First-principles data

According to r2SCAN+rVV10, polar orthorhombic (Pca21) Hf0.5Zr0.5O2 with Y on 12.5% of the cation sites and Ta on 12.5% of the cation sites (stress-free, one quasi-random Hf12Zr12Y4Ta4O64 cell, single domain, axis 1 the long one and 3 along the polarization as counted from fluorite) has a clamped-ion piezoelectric constant e33 of 0.63 C/m², an internal-strain part of the piezoelectric constant e33 of -2.32 C/m² and a clamped-ion elastic constant C33 of 434 GPa.

According to r2SCAN+rVV10, magnesium- and molybdenum-codoped wurtzite GaN, with 6.25% and 2.08% of cation sites occupied, respectively (fully relaxed, single Ga₄₄Mg₃MoN₄₈ SQS, single domain) has a clamped-ion piezoelectric constant e33 of -0.83 C/m², an internal-strain part of the piezoelectric constant e33 of 1.69 C/m² and a clamped-ion elastic constant C33 of 447 GPa.

At the r2SCAN+rVV10 level, beryllium- and hafnium-codoped wurtzite AlN, with 25% and 25% of cation sites occupied, respectively (fully relaxed, single Al₂₄Be₁₂Hf₁₂N₄₈ SQS, single domain) shows a clamped-ion piezoelectric constant e33 of -0.44 C/m², an internal-strain part of the piezoelectric constant e33 of 3.27 C/m² and a clamped-ion elastic constant C33 of 421 GPa.

According to r2SCAN+rVV10, wurtzite AlN with Y on 50% of the cation sites (stress-free, one quasi-random Al24Y24N48 cell, single domain) has a clamped-ion piezoelectric constant e33 of -0.44 C/m², an internal-strain part of the piezoelectric constant e33 of 3.08 C/m² and a clamped-ion elastic constant C33 of 313 GPa.

At the r2SCAN+rVV10 level, polar orthorhombic (Pca21) ZrO2 with Ga on 6.25% of the cation sites and compensating vacancies on 1.56% of the O sites ((001) film at 0% biaxial strain, one quasi-random Zr30Ga2O63 cell, single domain, axis 1 the long one and 3 along the polarization as counted from fluorite) shows a clamped-ion piezoelectric constant e33 of 0.59 C/m², an internal-strain part of the piezoelectric constant e33 of -1.86 C/m² and a clamped-ion elastic constant C33 of 431 GPa.

At the r2SCAN+rVV10 level, Sc-substituted wurtzite Zn₀.₆₇Mg₀.₃₃O (cation-site fraction 4.17%) with compensating cation vacancies (cation-site fraction 2.08%) (fully relaxed, single Zn₂₉Mg₁₆Sc₂O₄₈ SQS, single domain) (remark: functionals disagree widely) shows a clamped-ion piezoelectric constant e33 of -0.43 C/m² and an internal-strain part of the piezoelectric constant e33 of 2.32 C/m².

According to r2SCAN+rVV10, wurtzite BeO with Zn on 41.7% of the cation sites (stress-free, one quasi-random Be28Zn20O48 cell, single domain) has a clamped-ion piezoelectric constant e33 of -0.61 C/m², an internal-strain part of the piezoelectric constant e33 of 1.47 C/m² and a clamped-ion elastic constant C33 of 424 GPa.

According to r2SCAN+rVV10, polar orthorhombic HfO₂ whose cation sites are 6.25% Y and 3.12% Ti, with 1.56% of the O sites vacant to compensate (cell and ions relaxed to zero stress, single Hf₂₉Y₂TiO₆₃ SQS cell, single-domain state, 1 along the long axis, 3 along P measured from the fluorite phase) has a clamped-ion piezoelectric constant e33 of 0.57 C/m², an internal-strain part of the piezoelectric constant e33 of -1.78 C/m² and a clamped-ion elastic constant C33 of 447 GPa.